Computed values

When SeS3 (No. 229) is calculated with DFT (PBEsol), the mean atomic volume is 17.8 Å³/atom.

We ran DFT (PBEsol) on Sr2HfZrO6 (No. 87) and found that its volumetric mass density is 6.609 g/cc, its nearest-neighbor distance averaged over all atoms is 2.173 Å, its mean interatomic distance between hafnium and its 6 nearest neighbouring atoms is 2.066 Å and its mean interatomic distance between zirconium and its 6 nearest neighbouring atoms is 2.086 Å.